r2SCAN predicts that the Rb₃NiO₂(100) surface (space group P4₂/mnm) (12.5 Å film) has a work function φ of 2.1 eV.

LDA predicts that a (100)-oriented film of Y₈Ag₂Ga (about 8 Å thick (on the ordered crystal's own axes), with Li for the outermost Ag) has a work function φ of 3.1 eV.

LDA predicts that the (010) surface of CaRhZn (space group Pnma) (13.1 Å film) has a work function φ of 3.0 eV.

r2SCAN+SOC predicts that the V₃Mo₂Ru(110) surface (space group P4/mmm) (6.4 Å film) has a work function φ of 4.7 eV.

PBEsol gives the Fe₂Zr₃Si₄(010) surface (space group C2/m) (3.9 Å film) a work function φ of 3.8 eV.

rMS-RPBEl gives the VCr₂Mn(110) surface (space group F4̄3m) (10.0 Å film) (remark: doubtful: the run may have ended in a false, metastable or unconverged electronic or spin state) a work function φ of 4.5 eV.

HSE06 gives the Sc₄Zn₃Al(112̄0) surface (space group R3̄m) (7.0 Å film) a work function φ of 4.0 eV.

BEEF-vdW gives the Y₃CuO(100) surface (space group Cmcm) (7.1 Å film) a work function φ of 3.1 eV.

r2SCAN gives the PdTeI(001) surface (space group P4₂/mmc) (8.4 Å film) a work function φ of 4.7 eV.

PBEsol predicts that a (10-11) film of Pt2Sn5 (about 8 Å thick, with Ga for the outermost Sn) has a work function φ of 4.2 eV.

HSE06 gives a (112̄0)-oriented film of IrRhZn₄Si₂ (about 8 Å thick, with Ru for the outermost Ir) a work function φ of 4.8 eV.

HSE06 gives the BaMnRhP₂(100) surface (space group I4̄m2) (3.9 Å film) (remark: doubtful) a work function φ of 4.2 eV.

r2SCAN predicts that the Co₆Cu(001) surface (space group C2/m) (22.0 Å film) has a work function φ of 4.5 eV.

WC gives the WNi₂Cu(110) surface (space group P4/mmm) (7.5 Å film) a work function φ of 4.8 eV.

vdW-DF3-opt1 predicts that the ScIrBi(110) surface (space group F4̄3m) (4.5 Å film) has a work function φ of 4.1 eV.

optB88-vdW gives a (001) film of ZrAuAl2 (about 13 Å thick (on the ordered crystal's own axes), with Sn for the outermost Al) a work function φ of 4.5 eV.

r2SCAN gives a (001)-oriented film of CaIn₂Ir₄Ge₄ (about 13 Å thick (on the ordered crystal's own axes)) a work function φ of 5.0 eV.

LDA gives the ordered Hf₀.₅Zr₁.₅N(010) surface (space group Amm2) (15.2 Å film) a work function φ of 2.8 eV.

LDA gives the CaAg₂Zn₂(100) surface (space group I4/mmm) (4.2 Å film) a work function φ of 4.0 eV.

r2SCAN gives the Cu₆Zn₅Al(010) surface (space group Cmmm) (12.6 Å film) a work function φ of 4.8 eV.

HSE06 gives the Ta₂Rh₃(010) surface (space group Fdd2) (9.8 Å film) a work function φ of 4.6 eV.

TM predicts that the Ta₄Pt(100) surface (space group I4/m) (10.6 Å film) has a work function φ of 3.9 eV.

vdW-DF-C09 predicts that the Y₂RuF₂(100) surface (space group I4/mmm) (5.2 Å film) has a work function φ of 2.6 eV.

PBEsol gives the CaCu₂Si(112̄0) surface (space group R3̄m) (6.1 Å film) a work function φ of 4.2 eV.

r2SCAN gives the (10-11) surface of SrMg2Cu2Sn2 (space group R-3m) (11.5 Å film) a work function φ of 4.2 eV.

r2SCAN gives Sb_S (site 1 of 2) in a sheet of Zr₃S₅Te (1 in 20) a work function φ of 5.9 eV.

PBEsol gives a (100)-oriented film of ScGeO (about 7 Å thick (on the ordered crystal's own axes), with Bi for the outermost Sc) a work function φ of 4.3 eV.

LDA gives the (11-20) surface of Mo3Ru2Ni (space group P-6m2) (8.2 Å film) a work function φ of 4.0 eV.

LDA predicts that the YCo₂Si₂(100) surface (space group I4/mmm) (7.7 Å film) has a work function φ of 4.5 eV.

GAM gives the V₃Cu₂(001) surface (space group I4/mmm) (20.6 Å film) a work function φ of 4.4 eV.

r2SCAN+SOC gives the VTa₂NbC₄(112̄0) surface (space group R3m) (7.7 Å film) a work function φ of 3.9 eV.

SCAN+rVV10 gives neutral Va_In in a sheet of InSbSSe₂ (35-atom cell) (remark: doubtful: the cells may differ in a second way, such as a distortion that only some of them made, so their differences needn't come from the stated change) a work function φ of 5.7 eV.